DFT results

1. ZrSc8 in No. 42: r²SCAN (remark: metallic, and in good metals electrons carry most of the heat) B/G 2.06, longitudinal wave velocity 5.35 km s⁻¹, v_t 2.91 km s⁻¹, average sound velocity 3.24 km s⁻¹, Debye temperature T_D 331 K, minimum lattice contribution to the thermal conductivity 0.73 W m-1 K-1
2. HfMg14Sb in No. 38: r²SCAN Hf 5d electron count per atom (filled states) 3.8, barycentre of the filled part of the Hf 5d band referenced to the Fermi energy -1.56 eV, Sb 5s electron count per atom (filled states) 1.8, barycentre of the filled part of the Sb 5s band referenced to the Fermi energy -10.13 eV, Sb 5p electron count per atom (filled states) 4.4, barycentre of the filled part of the Sb 5p band referenced to the Fermi energy -3.74 eV
3. Ti2O9P2 in No. 2: r²SCAN B/G 1.42, longitudinal wave velocity 4.61 km s⁻¹, v_t 2.78 km s⁻¹, average sound velocity 3.07 km s⁻¹, Debye temperature T_D 369 K, minimum lattice contribution to the thermal conductivity 0.92 W m-1 K-1
4. SnAl4Cu15 in No. 123: r²SCAN bare plasma frequency ω_pl 7.52 eV, Fermi velocity v_F (rms) 9.99 ×10⁵ m/s, ρ_0λ product 9.01 ×10⁻¹⁶ Ω m², lowest free-carrier plasma energy 6.75 eV, largest principal value of ω_p 7.87 eV, product of bulk resistivity and mean free path (ρ_0λ) along the optimal axis 8.38 ×10⁻¹⁶ Ω m²
5. Al2IrCo2FeMn2 in No. 115: r²SCAN magnetic moment 0.88 μ_B/atom
6. Zn4Au6Ag in No. 121: r²SCAN mean Bader basin volume V_Bader of Ag 14.7 Å³, mean Bader basin volume V_Bader of Au 21.3 Å³, mean Bader basin volume V_Bader of Zn 12.2 Å³
7. In3VO7 in Cmcm: r2SCAN shifted to the HSE06 gap long-wavelength refractive index 2.34, high-frequency dielectric constant ε_∞ 5.45, RI at 589 nm 2.50, zero-frequency electronic birefringence Δn(0) 0.309, refractive-index anisotropy at 589 nm 0.417, constringence 8.9
8. Sc3RuRh2Ga3 in P-62m: r²SCAN absorptive part ε_2 of the interband dielectric function averaged from 800 to 2500 nm 34